Ag2CuF4 (C2/m) by r2SCAN -> electron DOS effective mass 0.50 m_e, conduction band effective density of states N_c at 300 K 8.9e+18 per cm³, gap to the next-higher conduction band in the same spin channel 0.44 eV, effective hole mass 2.6 m_e, m_dh* 7.0 m_e, 300 K effective density of valence-band states N_V 4.7e+20 per cm³
Cs(H2SeO3)(HSeO3) (P1) by r2SCAN -> electron DOS effective mass 2.6 m_e, conduction band effective density of states N_c at 300 K 1.1e+20 per cm³, energy separation to the next conduction band 0.14 eV, effective hole mass 3.4 m_e, m_dh* 3.7 m_e, 300 K effective density of valence-band states N_V 1.8e+20 per cm³
C9H12CuN2O7 (P-1) by r2SCAN+rVV10 -> electron DOS effective mass 19 m_e, conduction band effective density of states N_c at 300 K 2e+21 per cm³, gap to the next-higher conduction band in the same spin channel 0.00 eV, separation between the spin-up and spin-down conduction band minima 0.57 eV, m_dh* 14 m_e, 300 K effective density of valence-band states N_V 1.3e+21 per cm³
Rb3NaTi2Cl9 (Cm) by r2SCAN+U+rVV10 -> electron DOS effective mass 11 m_e, conduction band effective density of states N_c at 300 K 9.3e+20 per cm³, gap to the next-higher conduction band in the same spin channel 0.12 eV, separation between the spin-up and spin-down conduction band minima 0.88 eV, effective hole mass 3.8 m_e, m_dh* 6.0 m_e
FeGa2SnO6 (P1) by r2SCAN+U -> electron DOS effective mass 0.16 m_e, conduction band effective density of states N_c at 300 K 1.6e+18 per cm³, gap to the next-higher conduction band in the same spin channel 3.64 eV, separation between the spin-up and spin-down conduction band minima 0.13 eV, effective hole mass 27 m_e, m_dh* 18 m_e
C24H28Ni2 (P-1) by r2SCAN+rVV10 -> electron DOS effective mass 3.8 m_e, conduction band effective density of states N_c at 300 K 1.8e+20 per cm³, gap to the next-higher conduction band in the same spin channel 0.45 eV, effective hole mass 6.0 m_e, m_dh* 4.6 m_e, 300 K effective density of valence-band states N_V 2.5e+20 per cm³
C7H5Cl2NO2 (P212121) by r2SCAN+rVV10 -> electron DOS effective mass 12 m_e, conduction band effective density of states N_c at 300 K 9.9e+20 per cm³, energy separation to the next conduction band 0.00 eV, effective hole mass 14 m_e, m_dh* 16 m_e, 300 K effective density of valence-band states N_V 1.7e+21 per cm³
Tl3NbS4 (I-43m) by r2SCAN+rVV10 -> electron DOS effective mass 5.9 m_e, conduction band effective density of states N_c at 300 K 3.6e+20 per cm³, energy separation to the next conduction band 0.06 eV, effective hole mass 0.95 m_e, m_dh* 3.5 m_e, 300 K effective density of valence-band states N_V 1.6e+20 per cm³